r2SCAN run on AuAsTe (space group Pca2₁, no. 29) finished: enthalpy of formation = -0.05 eV per atom
r2SCAN, for the best-conducting or the mean polarisation run on ThIrP (space group P6̄m2, no. 187) finished: first plasmon energy Ep (best-conducting or mean polarisation) = 15.89 eV